With RPBE, we obtain for Ti diffusion along the Σ9 (114)[1-10] symmetric tilt grain boundary in bcc W (remark: the same calculation in r2SCAN missed its lab check) an energy of the substitutional Ti above the most stable state of Ti there of 0.00 eV, an energy of the pair of substitutional Ti and a vacancy on W sites above the most stable state of Ti there of 1.95 eV and an energy of the Ti interstitial or interstitialcy above the most stable state of Ti there of 1.45 eV. Calculations on Ti diffusion in bulk hcp Ru with r²SCAN (remark: this method missed its lab check) yield an energy of the substitutional Ti above the most stable state of Ti there of 0.00 eV and an energy of the pair of substitutional Ti and a vacancy on Ru sites above the most stable state of Ti there of 2.77 eV.